platinum dialuminide (PtAl$_{2}$) (Fm$\bar{3}$m), vacancy-mediated vanadium diffusion, substituting for Al, as a complex with a vacant Al site by optB86b-vdW on r²SCAN geometries (remark: the same calculation in r2SCAN missed its lab check) => activation energy of diffusion at a fixed vacancy concentration 0.94 eV